Computed values

Compound  Space group  System  Theory  Remark  Work function [eV]
Fe-Pt compound Fe3Pt  I4/mmm, tetragonal  (100) surface, 9.1 Å thin film  HSE06 hybrid DFT  doubtful: the run may have ended in a false, metastable or unconverged electronic or spin state  4.36
Ca2AlSi (calcium aluminum silicide)  Amm2, orthorhombic  (010) surface, 15.5 Å thin film  r2SCAN meta-GGA  -  3.40
CuGaGe (copper gallium germanide)  F-43m, cubic  (110) surface, 8.2 Å thin film  r²SCAN+SOC  -  4.57
RuWO5 (ruthenium tungsten oxide)  Pmma, orthorhombic  (100) surface, 7.7 Å thin film  mBEEF  -  4.84
Rh-Ni compound Rh2Ni3  -  slab cut parallel to the (0001) plane, t_film ≈ 10 Å, surface ∥ parent {111}_cubic, outermost Ni → Pt  PBEsol+SOC  -  5.66
Ag-Al compound Ag6Al  R-3, rhombohedral  (0001) surface, 11.6 Å thin film  DFT (PBEsol)  -  4.70
Hf-Nb-Zn compound Hf2Nb2Zn  I4/mmm, tetragonal  (110) surface, 9.4 Å thin film  optPBE-vdW  -  4.58
Ni-Sn-Bi compound NiSnBi  -  slab cut parallel to the (11-20) plane, ca. 8 Å thick, in the ordered crystal's own setting, outermost Sn sites occupied by In  HISS  -  4.56
Mg-Sc-Ni compound MgScNi  P-62m, hexagonal  (10-10) surface, 6.1 Å thin film  r2SCAN meta-GGA  -  3.33
Mg3Au4Zn  P4/mmm  (110) surface, 9.2 Å film  r2SCAN meta-GGA  -  4.24
Sc2Ge (scandium germanide)  P4/nmm, tetragonal  (101) surface, 10.6 Å thin film  v2-sregTM  -  2.69
Ti-Fe-Co-Sn compound TiFeCoSn  F-43m, cubic  (110) surface, 8.5 Å thin film  r²SCAN+rVV10  doubtful  4.52